{"compound": "bare (110)-oriented molybdenum surface", "system": "Si atom (bonded to 3 Cl and Si; one of 2 alike) of intact adsorbed Si2Cl6, θ = 0.89 nm⁻²", "method": "r²SCAN ΔSCF on r²SCAN+rVV10 geometries", "remark": "not checked against measurements; at best metastable, as a reacted form is lower", "Si 2p3/2 XPS chemical shift vs. Si bonded to 3 Cl and Si in Si2Cl6 vapor with the adsorbate-free substrate's work function added [eV]": -1.96, "silicon 2p3/2 binding energy shift excluding final-state relaxation (measured from Si with 3 Cl and one Si as bonded neighbours in Si2Cl6 vapour, aligned to the vacuum level by adding the adsorbate-free work function) [eV]": 1.08, "screening contribution to the Si 2p3/2 binding energy shift with respect to Si bound to 3 Cl and Si in gaseous Si2Cl6 (adsorbate-free surface work function added) [eV]": -3.04}
{"compound": "clean (110) surface of NiAl", "system": "Si atom (bonded to 4 F, and to Ni of the surface) of intact adsorbed SiF4, θ = 1.08 nm⁻²", "method": "PBEsol ΔSCF on r²SCAN+rVV10 geometries", "remark": "not checked against measurements; partly dissociated, with a bond stretched by over 18%", "Si 2p3/2 binding energy shift relative to Si bonded to 4 F in gas-phase SiF4, with the work function of the adsorbate-free surface added [eV]": -4.80}